Simulation summary

Calculations on a neutral Vac_Pt center (site 3 of 3) in RhPt5In2 (#55) (supercell size: 32 atoms) with HSE06 yield a density of states within about 0.4 eV of the Fermi energy of 0.571 states/eV per atom.
With HSE03, we obtain for a neutral In vacancy (site 1 of 3) in In3GaP2Sb2 (Pm) (32-atom cell) a density of states within about 0.4 eV of the Fermi energy of 0.147 states/eV per atom.
With BEEF-vdW, we obtain for ReGa3 (#136) a density of states within about 0.4 eV of the Fermi energy of 0.504 states/eV per atom.
With HSE06, we obtain for an Al_Ga center in ZrAuGa2 (#123) (substitution level 1/16) a density of states within about 0.4 eV of the Fermi energy of 0.318 states/eV per atom.
With r2SCAN, we obtain for Nb2VCr (#65) a density of states within about 0.4 eV of the Fermi energy of 1.347 states/eV per atom.
With PBEsol, we obtain for a neutral Vac_Pt center (site 2 of 5) in Y2Pt8P (#8) (supercell size: 33 atoms) a density of states within about 0.4 eV of the Fermi energy of 0.473 states/eV per atom.
Calculations on a Ga_Si center (site 5 of 5) in PtNi3Si5 (#156) (substitution level 1/20) with r²SCAN+SOC yield a density of states within about 0.4 eV of the Fermi energy of 0.283 states/eV per atom.
Calculations on RuZnSn4 (#140) with HSE03 (remark: doubtful) yield a density of states within about 0.4 eV of the Fermi energy of 0.239 states/eV per atom.
With r2SCAN, we obtain for a neutral S_Zr center in Hf2Zr2NbS10 (#164) (supercell size: 45 atoms) a density of states within about 0.4 eV of the Fermi energy of 0.199 states/eV per atom.
With optB88-vdW, we obtain for Ti6GaSn2 (P31m) a density of states within about 0.4 eV of the Fermi energy of 1.041 states/eV per atom.
With r²SCAN+rVV10, we obtain for WPt6Ni (#123) a density of states within about 0.4 eV of the Fermi energy of 0.774 states/eV per atom, a spin polarization near EF of -27.45 % and a largest local spin magnetic moment μ_spin of 1.000 Bohr magnetons.
With MGGAC, we obtain for Fe5AgGe2 (R3m) (close pair) a density of states within about 0.4 eV of the Fermi energy of 0.623 states/eV per atom, a spin polarization near EF of -52.85 %, a total spin magnetic moment of the cell of 27.11 Bohr magnetons and a largest local spin magnetic moment μ_spin of 2.884 Bohr magnetons.